At the r²SCAN level, orthorhombic Cu2KLaS6Sb2 (space group Pmn2_1, no. 31) shows a modulus of rigidity of 16 GPa and an E of 42 GPa. According to r²SCAN, CsKCa6Si2As2 (space group P2/m) has a modulus of rigidity of 15 GPa and an E of 36 GPa. According to LDA, orthorhombic B2Ni4P (space group Pnma, no. 62) has a modulus of rigidity of 64 GPa and an E of 176 GPa. According to r²SCAN, monoclinic AlFe2Pt3 (space group P2/m, no. 10) has a modulus of rigidity of 84 GPa and an E of 222 GPa. According to r²SCAN, rhombohedral Ge4N3Ti5 (space group R-3m, no. 166) has a modulus of rigidity of 90 GPa and an E of 230 GPa. According to r²SCAN, monoclinic InO3Si (space group C2/c, no. 15) has a modulus of rigidity of 46 GPa and an E of 122 GPa. At the r²SCAN level, monoclinic C3Sc2Ti2 (space group C2/m, no. 12) shows a modulus of rigidity of 108 GPa and an E of 261 GPa. At the r2SCAN+rVV10 level, Li2C5O5·2H2O (space group C2/c) shows a modulus of rigidity of 10 GPa and an E of 28 GPa. According to PBEsol, monoclinic Cs2CuRbS4TeW (space group P2_1/m, no. 11) has a modulus of rigidity of 5 GPa and an E of 12 GPa. According to r²SCAN, In2VO4(AsO4) (space group Pmc21) has a modulus of rigidity of 41 GPa and an E of 104 GPa. According to r2SCAN+rVV10, W2Be17 (space group R-3m) has a modulus of rigidity of 172 GPa and an E of 379 GPa. At the r²SCAN level, Ba8Lu3HfTa4O24 (space group Pm-3m) shows a modulus of rigidity of 96 GPa and an E of 240 GPa.